DFT results

* tantalum molybdenum nitride (TaMoN2) (P-6m2): DFT (PBEsol) volumetric mass density 12.33 g cm⁻³, average nearest-neighbour interatomic distance 2.189 Å, cell length a 2.888 Å, unit-cell parameter c 5.686 Å, mean distance between the molybdenum site and the 6 closest atoms 2.187 Å
* GaPN2O (Cm), (001) in-plane biaxial strain of -1.5%: DFT (PBEsol) cell length a 5.263 Å, lattice parameter b 8.661 Å, unit-cell parameter c 5.066 Å, volumetric mass density 4.164 g cm⁻³, average nearest-neighbour interatomic distance 1.649 Å, min. P–1NN distance 1.565 Å
* AlGaPAs (Pm): DFT (PBEsol) volume per atom 21.5 Å³ per atom
* naquite (iron monosilicide): r2SCAN meta-GGA lowest ω_opt(Γ) (< 0 if imaginary) 231.9 1/cm
* PbCrO3 (Pm-3m): DFT (PBEsol) (remark: not the ground state) mean density of states in a window of roughly ±0.2 eV centred on EF 0.587 states/eV per atom, spin polarization near the Fermi level 99.02 %, largest local magnetic moment (spin contribution) 1.942 Bohr magnetons [measured: ordered moment = 1.9 μB (for Cr, 4.2 K)]
* metallic rhodium: optB88-vdW C44 179.6 GPa [measured: C44 = 184 GPa (single crystal)]
* C15 HfV2: DFT (PBEsol) mean density of states in a window of roughly ±0.2 eV centred on EF 2.194 states/eV per atom
* SiSn (P-3m1): DFT (PBE) bulk modulus 48 GPa